First-principles data

Formula & Space group & System & Theory & Result \\
\hline
monoclinic BAl$_2$As$_2$Sb & Cm, No. 8 & - & DFT-PBE & mass per unit volume 4.251 g cm⁻³; average nearest-neighbor distance 2.284 Å; lattice constant a 13.14 Å; lattice constant b 3.905 Å; c lattice constant 5.661 Å; angle β between the conventional lattice vectors a and c 115.2 degrees \\
L12 SnPt$_3$ & - & -2.25% biaxial strain in the (110) plane & DFT-PBEsol & mass per unit volume 18.46 g cm⁻³; average nearest-neighbor distance 2.769 Å; shortest Sn–neighbor distance in the first coordination shell 2.769 Å; longest Sn–neighbour distance in the first coordination sphere 2.920 Å; strain along the (110) plane normal 3.075 % \\
monoclinic ordered AlP$_{0.2}$As$_{0.8}$ & Cm, No. 8 & - & DFT-r2SCAN & mass per unit volume 3.453 g cm⁻³; average nearest-neighbor distance 2.425 Å; lattice constant a 13.22 Å; lattice constant b 3.988 Å; c lattice constant 9.762 Å; angle β between the conventional lattice vectors a and c 119.5 degrees \\
cubic NbHfCl$_6$ & Fm$\bar{3}$m, No. 225 & - & DFT-PBEsol & mass per unit volume 3.511 g cm⁻³; average nearest-neighbor distance 2.425 Å; lattice constant a 9.711 Å; avg. NN distance at the Hf site (6 neighbors) 2.432 Å \\